[evGW0@r2SCAN] Ag₇Zr₆F₃₁ (space group R3̄), under uniaxial strain of -1% in the [112̄0] direction: calculated minimum direct energy gap = 6.301 eV
[PBEsol+DMFT] CaRhCoP₂ (space group I4̄m2): maximum PM-phase persistent d-shell moment = 0.380 μB, largest instantaneous d-shell moment m_inst = 1.407 μB, m*/m_band = 1.474
[HSE] MnAu (space group Pm-3m) (remark: doubtful: the cell's symmetry or starting geometry may have kept it from a lower structure): mean density of states in a window of roughly ±0.4 eV centred on E_F = 0.305 states/eV per atom, largest local spin magnetic moment μ_spin = 4.432 μB; vs measured: MnAu (body-centred tetragonal, c/a < 1, P4/mmm): ordered moment = 4.2 μB (for Mn)
[N12] Ta₂TiWCo₈ (space group P4̄m2), under an applied pressure of 4 GPa: mean density of states in a window of roughly ±0.4 eV centred on E_F = 1.581 states/eV per atom, spin polarization near E_F = -8.40 %, largest local spin magnetic moment μ_spin = 0.304 μB
[r2SCAN+rVV10] Ru₂O₂I₃Br (space group C2): E_f = -0.7 eV per atom
[GGA-PBEsol] Co₂Au₆Ni (space group Fmmm): net magnetic moment μ = 0.4 μ_B/atom
[GGA-PBEsol] V₅Ru₄Co (space group P4/mmm), under biaxial strain of -1.5% in the (001) plane: volume per atom = 13 A^3/atom
[r2SCAN+D3(BJ)] WMoS₄ (space group Cm): a-axis length = 12.46 Å, cell parameter along the b axis = 3.172 Å, cell parameter along the c axis = 5.495 Å, D_calc = 6.309 g/cm³, average nearest-neighbor distance = 2.400 Å, lattice parameter β (conventional cell) = 98.46 degrees
[HSE] TiCo₆Al₅ (space group Cmmm): calculated band gap = 0.0 eV
[r²SCAN] HfZr₃Co₄Pt₄In₄ (space group P4̄3m), spin arrangement: tetrahedral: net magnetic moment μ = 0.0 μ_B/atom
[GGA-PBEsol] Au₂I₄BrCl (space group Pm): volume per atom = 35 A^3/atom
[GGA-PBEsol] V₇Cu (space group I4/mmm): volume per atom = 13 A^3/atom